Computed values

formula	symmetry	system	theory	remark	result	measured
Al1 As1 Ga3 N3	Pm	-	r2SCAN	-	lowest Γ-point phonon frequency excluding acoustic modes (imaginary reported as negative) 68.05 1/cm	-
Cu1 In3 P2 Te2	P$\bar{4}$m2	-	PET-MAD-S 1.6 (machine-learned potential)	-	lowest Γ-point phonon frequency excluding acoustic modes (imaginary reported as negative) 47.76 1/cm; average lattice thermal conductivity at 300 K 10.94 W m⁻¹ K⁻¹; lattice contribution to the thermal conductivity normal to the c axis at 300 K 12.24 W m⁻¹ K⁻¹; lattice thermal conductivity in the c direction at 300 K 8.352 W m⁻¹ K⁻¹; mean phonon thermal conductivity κ$_{ph}$ at 300 K, excluding phonon-isotope scattering 11.14 W m⁻¹ K⁻¹	-
molybdenum diphosphide	C2/m	-1.5% biaxial strain in the (001) plane	HSE06	-	average volume per atom 14.0 A^3/atom	-
Al2 Cu1 Mn1	P4/mmm	-	HSE06	without LO-TO splitting	highest phonon wavenumber at q = 0 (without LO–TO splitting) 346 1/cm	-
Al2 Zn1 Zr1	P4/mmm	on the lattice of ZrAuAl2	optB88-vdW	-	lowest Γ-point phonon frequency excluding acoustic modes (imaginary reported as negative) 124.4 1/cm	-
Al1 Br3 Cl3 Rb1	P1	-	HSE06	doubtful: it includes the strain energy of another functional's geometry	enthalpy of mixing ΔH$_{mix}$ from the P1 end members RbAlBr$_{6}$ and RbAlCl$_{6}$ 6.826 meV per atom	-
Hf1 Nb5	C2/m	-	r2SCAN	-	ρ 9.549 g/cc; average nearest-neighbor distance 2.830 Å; cell parameter a 10.06 Å; cell length b 4.651 Å; unit cell dimension c 5.902 Å; cell angle beta (conventional cell) 125.9 deg	-
Bi1 I1 Zn1	Cmcm	-0.8% uniaxial strain along [001]	r2SCAN+D3(BJ)-ATM	-	computed electronic band gap 0.26 eV	-
Nb1 Ta1 W10	P$\bar{1}$	-	r2SCAN+D3(BJ)+SOC	-	DOS within ~0.4 eV of E$_{F}$ 0.350 states/eV per atom	-
lithium hexafluoroplumbate	P$\bar{3}$1m	-	PBEsol	-	bulk modulus K 56 GPa	-
AlB2-type tungsten diboride	-	-	PET-MAD-S 1.6 (machine-learned potential)	-	largest normal-mode wavenumber at the simulation cell's Brillouin-zone center 884.9 1/cm	-
Ti4Ta4Se3S	I4mm	-	r2SCAN+D3(BJ)	-	DOS within ~0.4 eV of E$_{F}$ 0.533 states/eV per atom	-
HfPbGe2O8	C2/m	-	r2SCAN	without LO-TO splitting	highest phonon wavenumber at q = 0 (without LO–TO splitting) 796 1/cm	-
AlZn2SbSO5	P1	-	LDA	-	reciprocal of the direction-averaged inverse hole effective mass 0.929 m₀	-
Au1 Cu1 Ga1 La1	R3m	on the lattice of LaNiCuGa	PBEsol	-	intrinsic resistivity at 300 K 48.7 micro-ohm cm	-
manganese germanium nitride	P6$_{3}$/mmc	on the lattice of CoGeN2	PBEsol	-	DOS within ~0.2 eV of E$_{F}$ 0.423 states/eV per atom; DOS spin polarization near E$_{F}$ 0.71 %; largest local spin magnetic moment μ$_{spin}$ 2.168 Bohr magnetons	unstrained MnGeN2 (phase not stated): ordered moment = 4.8 μB (for Mn, 4.2 K)